According to DFT-PBE, Ni2CuAg3 (Amm2) (remark: doubtful: it includes the strain energy of another functional's geometry) has an enthalpy of formation of 0.2 eV/atom.
According to r2SCAN+rVV10, Bi substituting for Ge (site 2 of 6) in monoclinic ordered Si<sub>0.5</sub>Ge<sub>0.5</sub> (Cm) (16.7% Bi) has a calculated electronic gap between occupied and empty levels of 0.000 eV.
At the DFT-PBEsol level, the (010) surface plane of monoclinic ordered GaP<sub>0.5</sub>As<sub>0.25</sub>Sb<sub>0.25</sub> (Cm) (6.0 Å film) shows an E<sub>vac</sub> − E<sub>CBM</sub> of 4.9 eV.
According to r2SCAN+D3(BJ), an atomically thin sheet of trigonal H<sub>2</sub>ZnO<sub>2</sub> (P-3m1) (4 layers) has an energy of cleavage of 0.7 J/m^2.
According to rVV10, an atomically thin sheet of monoclinic PbSeO<sub>3</sub> (P2<sub>1</sub>/m) (2 layers) has a calculated band-gap energy of 3.0 eV. In experiments on bulk PbSeO3 (P21/m), the band gap is 3.17 eV.
At the DFT-r2SCAN level, the (11-20) surface plane of rhombohedral ordered CdS<sub>0.8</sub>Se<sub>0.2</sub> (R3m) (6.3 Å film) shows a surface energy σ of 0.5 J/m^2.
According to SevenNet-l3i5+D3(BJ) (machine-learned potential), the (11-20) surface of MgZnSe2 (R3m) (6.1 Å film) has a surface energy σ of 0.7 J/m^2.
At the PET-OMat-S (machine-learned potential) level, Mg substituting for Al (next to 3 As and 1 Sb) in rhombohedral ordered AlAs<sub>0.5</sub>Sb<sub>0.5</sub> (R3m) (1 in 14) shows a substitution energy of -0.1 eV.